Calculated properties

NiPt2Au9 (C2/m), +3% biaxial strain in the (001) plane, other dimensions held by EAM (force field) -> minimum optical phonon frequency ω_min at the Γ point (imaginary modes negative) 28.98 cm^-1
ordered TlGaSe1.5Te0.5 (R3m), +2.4% biaxial strain in the (0001) plane, other dimensions held by PET-OMat-S+D3(BJ) (machine-learned potential) -> minimum optical phonon frequency ω_min at the Γ point (imaginary modes negative) 17.00 cm^-1
TiTa2WN4 (P3m1) by PET-OMAD-S (machine-learned potential) -> minimum optical phonon frequency ω_min at the Γ point (imaginary modes negative) 90.14 cm^-1
CoPt3Al4 (R3), at 6 GPa by EAM (force field) -> minimum optical phonon frequency ω_min at the Γ point (imaginary modes negative) 58.70 cm^-1
HfSSe (P3m1), +1% biaxial strain in the (0001) plane by rVV10 -> minimum optical phonon frequency ω_min at the Γ point (imaginary modes negative) 14.75 cm^-1
W2Ta3 (C2/m) by HISS -> minimum optical phonon frequency ω_min at the Γ point (imaginary modes negative) 110.1 cm^-1
Mg3Zn3Se5Te (P3m1) by PET-OMAD-S (machine-learned potential) -> minimum optical phonon frequency ω_min at the Γ point (imaginary modes negative) 24.41 cm^-1
ordered Cd0.75Zn0.25S0.75Te0.25 (Pm), +1% biaxial strain in the (010) plane, other dimensions held by r²SCAN -> minimum optical phonon frequency ω_min at the Γ point (imaginary modes negative) 43.87 cm^-1
BaCa4Cd (P4/mmm), -3% biaxial strain in the (001) plane by PET-OMAD-S (machine-learned potential) -> minimum optical phonon frequency ω_min at the Γ point (imaginary modes negative) 33.60 cm^-1
PbCd5Se6 (R3) by LDA -> minimum optical phonon frequency ω_min at the Γ point (imaginary modes negative) 27.65 cm^-1
ordered ZnS0.8Te0.2 (I-4m2) by PBE0-1/3 -> minimum optical phonon frequency ω_min at the Γ point (imaginary modes negative) 53.21 cm^-1
CaLi2Zn2 (I4/mmm) by PBEsol -> minimum optical phonon frequency ω_min at the Γ point (imaginary modes negative) -75.39 cm^-1
Sr2IrRuFe2Ge4 (C222) by PBEsol -> minimum optical phonon frequency ω_min at the Γ point (imaginary modes negative) 72.99 cm^-1
rock-salt BaO (Fm-3m), -2.4% biaxial strain in the (001) plane by r²SCAN -> minimum optical phonon frequency ω_min at the Γ point (imaginary modes negative) -62.69 cm^-1, one-third of the trace of the high-frequency dielectric tensor 3.901, isotropically averaged refractive index n(λ → ∞) 1.975, birefringence n∥ − n⊥ relative to the optic axis -0.028; vs expt.: unstrained BaO (cubic, Fm-3m): refractive index = 1.9841 (single crystal, at 589 nm, 298 K); unstrained BaO (rock-salt, Fm-3m): electronic permittivity = 3.8
AuScS2 (R-3m) by MACE-MPA-0 (machine-learned potential) -> minimum optical phonon frequency ω_min at the Γ point (imaginary modes negative) 84.54 cm^-1
Hf2TiRu3Fe3Sn3 (Imm2) by SevenNet-0 (machine-learned potential) -> minimum optical phonon frequency ω_min at the Γ point (imaginary modes negative) 36.81 cm^-1
InSBr (Pmn21) by r2SCAN+D3(BJ) -> minimum optical phonon frequency ω_min at the Γ point (imaginary modes negative) 35.65 cm^-1
GaAl5PAs5 (P3m1), +2.4% biaxial strain in the (0001) plane, other dimensions held by PBEsol -> minimum optical phonon frequency ω_min at the Γ point (imaginary modes negative) 42.44 cm^-1
Ga7P2As5 (R3m) by r²SCAN -> minimum optical phonon frequency ω_min at the Γ point (imaginary modes negative) 38.16 cm^-1, mean phonon thermal conductivity κph at a temperature of 300 K 34.23 W/mK, phonon thermal conductivity perpendicular to the c-axis at 300 K 36.77 W/mK, average κL at 300 K (isotopically pure) 35.00 W/mK
Nb2Au (I4/mcm) by PET-OMat-S (machine-learned potential) -> minimum optical phonon frequency ω_min at the Γ point (imaginary modes negative) 43.35 cm^-1
chalcopyrite AgAlSe2, +2% uniaxial strain along [001] by PET-OMat-S (machine-learned potential) -> minimum optical phonon frequency ω_min at the Γ point (imaginary modes negative) 27.62 cm^-1
Zn6MgS6Se (R3m) by PET-OMat-S (machine-learned potential) -> minimum optical phonon frequency ω_min at the Γ point (imaginary modes negative) 30.52 cm^-1
Ti2ZnGe3 (Amm2), +1% biaxial strain in the (100) plane by r²SCAN -> minimum optical phonon frequency ω_min at the Γ point (imaginary modes negative) 85.49 cm^-1
Pd2Cl5F3 (Cm), -3.6% biaxial strain in the (001) plane, other dimensions held by CHGNet 0.3.0 (machine-learned potential) -> minimum optical phonon frequency ω_min at the Γ point (imaginary modes negative) -40.20 cm^-1
Rb2CuBr3Cl (Amm2) by MACE-MPA-0 (machine-learned potential) (remark: not the ground state) -> minimum optical phonon frequency ω_min at the Γ point (imaginary modes negative) 43.52 cm^-1
Rb2CaCl2Br2 (I4/mmm) by HSE06 -> minimum optical phonon frequency ω_min at the Γ point (imaginary modes negative) 34.06 cm^-1
BeZn2S2Se (I-4m2) by PET-OMAD-S+D3(BJ) (machine-learned potential) -> minimum optical phonon frequency ω_min at the Γ point (imaginary modes negative) 68.49 cm^-1
Lu4SnC2Bi (P-6m2) by HSEsol -> minimum optical phonon frequency ω_min at the Γ point (imaginary modes negative) 39.60 cm^-1
Ca2Co3Au (R-3m), +2% biaxial strain in the (10-10) plane by PBEsol -> minimum optical phonon frequency ω_min at the Γ point (imaginary modes negative) 101.0 cm^-1
BaCu2GeS4 (P3121) by r²SCAN -> minimum optical phonon frequency ω_min at the Γ point (imaginary modes negative) 48.51 cm^-1, one-third of the trace of the high-frequency dielectric tensor 7.030, isotropically averaged refractive index n(λ → ∞) 2.651
Ga4Al2N4SbP (Cm), +3% biaxial strain in the (100) plane by PBEsol -> minimum optical phonon frequency ω_min at the Γ point (imaginary modes negative) 88.37 cm^-1
I2Br (C2), +3% uniaxial strain along [010] by rVV10 -> minimum optical phonon frequency ω_min at the Γ point (imaginary modes negative) 27.48 cm^-1